## U4ZrN5 (uranium zirconium nitride) (space group I4/m, No. 87)
r2SCAN results
size of the spin polarisation at Fermi level: 42 %

## LaEuO2Se (space group Cmcm, No. 63)
r2SCAN results
size of the spin polarisation at Fermi level: 0.0 %

## 2H-niobium disulphide
r²SCAN+rVV10 results
size of the spin polarisation at Fermi level: 71 %

## EuMn2Si2 (space group I4/mmm)
r2SCAN results
size of the spin polarisation at Fermi level: 27 %

## Ti2Cr2AlC3 MAX phase
r2SCAN results
size of the spin polarisation at Fermi level: 0.0 %

## manganese(II) hydride (space group I4/mmm, No. 139)
r2SCAN results
size of the spin polarisation at Fermi level: 84 %
lead of parallel spins over the best other order: 113.2 meV per magnetic atom

## Na5Bi4Se9 (sodium bismuth selenide) (space group C2/m, No. 12)
r²SCAN+rVV10 results
remark: the magnetic order is undecided
size of the spin polarisation at Fermi level: 11 %
lead of parallel spins over the best other order: 2 meV per magnetic atom

## LiBa2IrO6 (lithium barium iridium oxide) (space group Fm-3m, No. 225)
r2SCAN results
size of the spin polarisation at Fermi level: 0.0 %

## tetragonal La4Co3O10
r²SCAN+U results
size of the spin polarisation at Fermi level: 100 %

## YCoC (yttrium cobalt carbide) (space group P4_2/mmc, No. 131)
r2SCAN results
size of the spin polarisation at Fermi level: 0.0 %

## NiCoFeO4 (nickel cobalt iron oxide) (space group Imma, No. 74)
r²SCAN+U results
size of the spin polarisation at Fermi level: 100 %
lead of parallel spins over the best other order: -222 meV per magnetic atom

## Gd-Pt-Al compound Gd3PtAl5 (space group P-62m, No. 189)
r2SCAN results
size of the spin polarisation at Fermi level: 7 %